Calculated properties

Formula; System; Theory; Remark; Log10 of the net rate per site in s⁻¹, ignoring competing reactions (150 °C); Log10 of the net rate per site in s⁻¹, ignoring competing reactions (250 °C); Log10 of the net rate per site in s⁻¹, ignoring competing reactions (350 °C)
fluorine-functionalized amorphous HfO2 at a coverage of 6.7 F/nm²; "reaction Ru(tmm)(CO)3 → Ru(tmm)(CO)2* + CO (Ru(tmm)(CO)3 = tricarbonyl(trimethylenemethane)ruthenium) at a full inhibitor layer of aniline (bound by aniline → aniline*; 3.3 per nm²), in-plane cell area 1.19 nm², pressure of the gas 10 Pa"; transition-state theory on rev-vdW-DF2//r2SCAN+rVV10; "not checked against measurements; from a constrained structure, not a true saddle; one patch of a glass that a learned potential made; the slab has a lower form; with estimated vibrations"; -27.2; -22.2; -18.7
TiN(111), with a full layer of O in the places of the next N, and H on one O in three; "reaction O-H* + Ru(EtCp)2 → O-Ru(EtCp)* + EtCpH (Ru(EtCp)2 = bis(ethylcyclopentadienyl)ruthenium) at a full inhibitor layer of 3-hexyne (bound by hexyne + H* → C6H11*; 3.1 per nm²), 1.62 nm² cell, gas at 10 Pa"; transition-state theory on r2SCAN+rVV10; "not checked against measurements; from a constrained structure, not a true saddle; the final products' energy is unknown; with estimated vibrations"; -55.7; -45.2; -38.1